Relaxed structures from a DFT study of the step SiCl4(g) → SiCl3* + Cl* (at two bonded surface atoms (bare Si and bare Si)) on otherwise H-covered Si(110)

They can include metastable forms, forms that only their symmetry keeps from distorting, and reference structures, such as a clean host or a free molecule. Many lattices were held, and may come from another functional. Learned potentials proposed many of the starting structures, and made any amorphous part.

A slab (4 Cl, 22 H and 61 Si atoms), relaxed in r2SCAN+rVV10 with the first 24 atoms held:
87
Lattice="11.5311 0 0 0 10.8716 0 0 0 22" pbc="T T F"
H 0 0.499 4.75
H 3.844 0.499 4.75
H 7.687 0.499 4.75
H 1.922 3.578 4.75
H 5.766 3.578 4.75
H 9.609 3.578 4.75
H 0 5.934 4.75
H 3.844 5.934 4.75
H 7.687 5.934 4.75
H 1.922 9.014 4.75
H 5.766 9.014 4.75
H 9.609 9.014 4.75
Si 0 1.359 5.967
Si 3.844 1.359 5.967
Si 7.687 1.359 5.967
Si 1.922 2.718 5.967
Si 5.766 2.718 5.967
Si 9.609 2.718 5.967
Si 0 6.795 5.967
Si 3.844 6.795 5.967
Si 7.687 6.795 5.967
Si 1.922 8.154 5.967
Si 5.766 8.154 5.967
Si 9.609 8.154 5.967
Si 7.681 0 7.876
Si 1.925 4.082 7.871
Si 5.763 4.073 7.899
Si 9.609 4.078 7.878
Si 0.001 5.435 7.877
Si 3.847 5.437 7.88
Si 7.684 5.431 7.869
Si 1.925 9.511 7.883
Si 5.764 9.51 7.883
Si 9.607 9.516 7.875
Si 0.003 10.866 7.874
Si 3.847 10.87 7.877
Si 0.009 1.361 9.781
Si 3.85 1.357 9.796
Si 7.679 1.36 9.791
Si 1.929 2.716 9.778
Si 5.764 2.725 9.845
Si 9.61 2.704 9.786
Si 3.846 6.793 9.8
Si 7.682 6.794 9.775
Si 11.528 6.798 9.791
Si 1.924 8.154 9.807
Si 5.763 8.157 9.809
Si 9.604 8.154 9.788
Si 0.005 0.008 11.696
Si 7.678 0.004 11.704
Si 1.921 4.077 11.685
Si 9.608 4.053 11.703
Si 3.835 5.448 11.729
Si 7.705 5.428 11.679
Si 11.521 5.42 11.694
Si 1.919 9.512 11.732
Si 9.615 9.535 11.689
Si 3.848 10.865 11.714
Si 5.763 4.099 11.789
Si 5.771 9.495 11.751
Si 7.68 1.346 13.63
Si 3.822 1.397 13.603
Si 11.516 1.355 13.612
Si 1.882 2.724 13.598
Si 9.595 2.7 13.626
Si 3.838 6.806 13.645
Si 7.757 6.802 13.557
Si 11.528 6.784 13.596
Si 1.905 8.129 13.634
Si 9.642 8.169 13.581
Si 5.764 2.721 13.739
Si 5.804 8.094 13.656
H 7.905 5.889 14.718
H 7.707 0.419 14.796
H 0.006 0.483 14.824
H 1.832 3.635 14.774
H 9.599 3.577 14.836
H 3.792 5.897 14.829
H 11.493 5.923 14.817
H 9.63 9.017 14.811
H 5.872 8.935 14.884
H 1.822 8.965 14.863
Cl 3.819 0.128 15.259
Si 5.653 3.447 16.025
Cl 6.228 5.324 16.602
Cl 3.763 3.27 16.791
Cl 6.844 2.151 17.072

A slab (4 Cl, 22 H and 61 Si atoms), relaxed in rev-vdW-DF2 with the first 24 atoms held:
87
Lattice="11.5311 0 0 0 10.8716 0 0 0 22" pbc="T T F"
H 0 0.499 4.75
H 3.844 0.499 4.75
H 7.687 0.499 4.75
H 1.922 3.578 4.75
H 5.766 3.578 4.75
H 9.609 3.578 4.75
H 0 5.934 4.75
H 3.844 5.934 4.75
H 7.687 5.934 4.75
H 1.922 9.014 4.75
H 5.766 9.014 4.75
H 9.609 9.014 4.75
Si 0 1.359 5.967
Si 3.844 1.359 5.967
Si 7.687 1.359 5.967
Si 1.922 2.718 5.967
Si 5.766 2.718 5.967
Si 9.609 2.718 5.967
Si 0 6.795 5.967
Si 3.844 6.795 5.967
Si 7.687 6.795 5.967
Si 1.922 8.154 5.967
Si 5.766 8.154 5.967
Si 9.609 8.154 5.967
Si 3.848 0.001 7.89
Si 7.681 0.002 7.889
Si 1.926 4.079 7.884
Si 5.763 4.069 7.913
Si 9.609 4.075 7.891
Si 0.001 5.439 7.89
Si 3.847 5.441 7.894
Si 7.684 5.434 7.882
Si 1.925 9.507 7.896
Si 5.764 9.506 7.897
Si 9.607 9.514 7.888
Si 0.003 10.869 7.887
Si 0.009 1.359 9.806
Si 3.85 1.354 9.822
Si 7.679 1.357 9.816
Si 1.93 2.718 9.803
Si 9.61 2.705 9.811
Si 3.846 6.791 9.826
Si 7.681 6.792 9.799
Si 11.528 6.796 9.816
Si 1.924 8.156 9.833
Si 5.762 8.159 9.835
Si 9.604 8.157 9.813
Si 5.763 2.727 9.871
Si 0.005 0.012 11.733
Si 7.677 0.007 11.74
Si 9.607 4.048 11.74
Si 1.92 4.074 11.722
Si 7.706 5.432 11.714
Si 11.519 5.424 11.731
Si 9.615 9.532 11.727
Si 5.763 4.098 11.826
Si 3.834 5.452 11.769
Si 1.917 9.507 11.771
Si 5.771 9.49 11.791
Si 3.848 10.866 11.751
Si 7.757 6.795 13.611
Si 9.641 8.173 13.636
Si 7.68 1.339 13.685
Si 3.82 1.399 13.65
Si 11.514 1.352 13.668
Si 1.879 2.733 13.654
Si 9.594 2.705 13.682
Si 3.838 6.803 13.701
Si 11.527 6.777 13.651
Si 1.903 8.133 13.69
Si 5.806 8.096 13.713
Si 5.767 2.724 13.789
H 1.834 3.66 14.833
H 7.907 5.861 14.771
H 7.706 0.392 14.851
H 0.004 0.46 14.882
H 9.597 3.601 14.893
H 3.791 5.875 14.886
H 11.49 5.896 14.873
H 1.815 8.987 14.921
H 5.878 8.957 14.941
H 9.628 9.04 14.868
Cl 3.819 0.112 15.316
Si 5.661 3.46 16.084
Cl 6.226 5.355 16.68
Cl 3.762 3.26 16.868
Cl 6.883 2.161 17.129

A slab (4 Cl, 22 H and 61 Si atoms), relaxed in PBEsol with the first 24 atoms held:
87
Lattice="11.5311 0 0 0 10.8716 0 0 0 22" pbc="T T F"
H 0 0.499 4.75
H 3.844 0.499 4.75
H 7.687 0.499 4.75
H 1.922 3.578 4.75
H 5.766 3.578 4.75
H 9.609 3.578 4.75
H 0 5.934 4.75
H 3.844 5.934 4.75
H 7.687 5.934 4.75
H 1.922 9.014 4.75
H 5.766 9.014 4.75
H 9.609 9.014 4.75
Si 0 1.359 5.967
Si 3.844 1.359 5.967
Si 7.687 1.359 5.967
Si 1.922 2.718 5.967
Si 5.766 2.718 5.967
Si 9.609 2.718 5.967
Si 0 6.795 5.967
Si 3.844 6.795 5.967
Si 7.687 6.795 5.967
Si 1.922 8.154 5.967
Si 5.766 8.154 5.967
Si 9.609 8.154 5.967
Si 7.681 0 7.876
Si 1.925 4.082 7.871
Si 5.763 4.072 7.9
Si 9.609 4.077 7.878
Si 0 5.436 7.877
Si 3.847 5.437 7.879
Si 7.684 5.431 7.87
Si 1.925 9.51 7.883
Si 5.764 9.509 7.883
Si 9.606 9.516 7.876
Si 0.003 10.866 7.874
Si 3.847 10.87 7.877
Si 0.009 1.362 9.781
Si 3.85 1.359 9.795
Si 7.679 1.361 9.792
Si 1.93 2.717 9.779
Si 5.764 2.726 9.847
Si 9.61 2.705 9.786
Si 3.846 6.793 9.799
Si 7.681 6.793 9.777
Si 11.528 6.798 9.792
Si 1.924 8.153 9.807
Si 5.762 8.157 9.808
Si 9.603 8.154 9.789
Si 0.005 0.008 11.694
Si 7.678 0.005 11.705
Si 1.921 4.077 11.688
Si 9.608 4.054 11.703
Si 3.835 5.448 11.73
Si 7.704 5.43 11.684
Si 11.522 5.422 11.696
Si 1.919 9.511 11.732
Si 5.771 9.496 11.747
Si 9.614 9.535 11.69
Si 3.847 10.865 11.711
Si 5.762 4.098 11.791
Si 7.682 1.347 13.633
Si 3.82 1.392 13.603
Si 11.515 1.355 13.611
Si 1.883 2.723 13.602
Si 9.597 2.702 13.624
Si 3.84 6.807 13.643
Si 7.751 6.806 13.564
Si 11.529 6.786 13.598
Si 1.908 8.132 13.635
Si 9.641 8.17 13.584
Si 5.764 2.716 13.737
Si 5.8 8.102 13.651
H 7.879 5.892 14.748
H 7.71 0.418 14.816
H 0.002 0.474 14.833
H 1.843 3.636 14.795
H 9.603 3.588 14.844
H 3.806 5.892 14.842
H 11.495 5.916 14.829
H 9.631 9.028 14.823
H 1.835 8.984 14.872
H 5.857 8.961 14.885
Cl 3.809 0.112 15.257
Si 5.652 3.431 16.024
Cl 6.236 5.309 16.613
Cl 3.755 3.256 16.788
Cl 6.843 2.127 17.075
